r2SCAN+rVV10 predicts that a C atom (bonded to 3 H and Si; one of 3 alike) of intact adsorbed SiMe3F on monoclinic HfO2(-111) hydroxylated to 2.3 bridged and 2.3 terminal OH groups/nm² (areal coverage of 0.76 per square nanometer) (remark: at best metastable, as a reacted form is lower) has a carbon–hydrogen bond length of 1.09 angstrom, a carbon–silicon bond length of 1.85 angstrom and a height h above the top non-H atom of the adsorbate-free slab of 3.3 angstrom.